First-principles data

crystal; symmetry; functional; result
antiperovskite Sr3SnO; Pm-3m; r2SCAN+rVV10; "average on-site force constant of Sr 76 N/m; average on-site force constant of Sn 60 N/m; average on-site force constant of O 85 N/m"
2-manganese tetraphosphide; -; r2SCAN; "average on-site force constant of Mn 343 N/m; average on-site force constant of P 246 N/m"
Ge1 Te4 Zr1; Cmc21; r2SCAN+rVV10; "average on-site force constant of Zr 167 N/m; average on-site force constant of Ge 123 N/m; average on-site force constant of Te 101 N/m"
C5H8F4N2O; C2/c; r2SCAN+rVV10; "average on-site force constant of C 794 N/m; average on-site force constant of H 229 N/m; average on-site force constant of O 396 N/m; average on-site force constant of N 495 N/m; average on-site force constant of F 183 N/m"
chalcopyrite cadmium tin phosphide; -; r2SCAN+rVV10; "average on-site force constant of Cd 95 N/m; average on-site force constant of Sn 186 N/m; average on-site force constant of P 161 N/m"
F8 Mg2 Pd1; C2/m; r2SCAN; "average on-site force constant of Mg 167 N/m; average on-site force constant of Pd 782 N/m; average on-site force constant of F 152 N/m"
Ba4 Cu2 O7; P21/c; r2SCAN; "average on-site force constant of Ba 111 N/m; average on-site force constant of Cu 327 N/m; average on-site force constant of O 130 N/m"
F6 Ge1 Ni1; P-31c; r2SCAN+U; "average on-site force constant of Ni 209 N/m; average on-site force constant of Ge 582 N/m; average on-site force constant of F 169 N/m"
Zr2SbP; P63/mmc; r2SCAN; "average on-site force constant of Zr 168 N/m; average on-site force constant of Sb 146 N/m; average on-site force constant of P 213 N/m"
Gd3InN; Pm-3m; r2SCAN; "average on-site force constant of Gd 106 N/m; average on-site force constant of In 68 N/m; average on-site force constant of N 101 N/m"
LaYIn2Se4; P2/m; r2SCAN+rVV10; "average on-site force constant of La 119 N/m; average on-site force constant of Y 108 N/m; average on-site force constant of In 21 N/m; average on-site force constant of Se 70 N/m"
Ho(TeO3)Cl; Pnma; r2SCAN; "average on-site force constant of Ho 225 N/m; average on-site force constant of Te 507 N/m; average on-site force constant of Cl 47 N/m; average on-site force constant of O 231 N/m"